Benchmark for MgSiO3 (I41/a)

Formation energy: calculated: DFT-r2SCAN -2.991 eV/atom | experiment: -1513 kJ/mol, or -3.1362 eV/atom (formation enthalpy, garnet, 298 K); -1516 kJ/mol, or -3.1427 eV/atom (formation enthalpy, majorite, 298 K)
Shear modulus: calculated: DFT-r2SCAN 86 GPa | experiment: 89.7 GPa (majorite, Brillouin spectroscopy)
Bulk modulus: calculated: DFT-r2SCAN 164 GPa | experiment: 161 GPa (garnet, 300 K)
Density: calculated: DFT-r2SCAN 3.52 g/cm³ | experiment: 3.52 g/cm³ (majorite); 3.557 g/cm³ (tetragonal garnet, powder X-ray diffraction)